First-principles data

HSE06 on r²SCAN geometries predicts that InAlP2 (P-4m2) with S on 3.12% of the P sites (6.8×10²⁰ cm⁻³) (ordered alloy, periodic array of neutral dopants, at the undoped r2SCAN lattice, no spin-orbit coupling) (remark: not checked against measurements) has an energy of the conduction valley at 0.21 of the way from Γ to Z relative to the band edge (undoped host) of 0.135 eV, a change on doping in the energy of the conduction valley at 0.21 of the way from Γ to Z relative to the band edge of -0.012 eV, an energy of the conduction valley at R relative to the band edge (undoped host) of 0.323 eV and a change on doping in the energy of the conduction valley at R relative to the band edge of -0.031 eV.
HSE06 on r²SCAN geometries predicts that InAlP2, P-4m2 phase, with 6.25% of P replaced by Si (1.4 × 10^21 cm^-3) (chemically ordered alloy, periodic neutral impurities, r2SCAN lattice of the undoped host, spin-orbit coupling neglected) (remark: not checked against measurements; its carriers are neither clearly free nor bound) has an energy of the conduction valley at 0.21 of the way from Γ to Z relative to the band edge (undoped host) of 0.135 eV, a change on doping in the energy of the conduction valley at 0.21 of the way from Γ to Z relative to the band edge of 0.016 eV, an energy of the conduction valley at R relative to the band edge (undoped host) of 0.323 eV and a change on doping in the energy of the conduction valley at R relative to the band edge of 0.014 eV.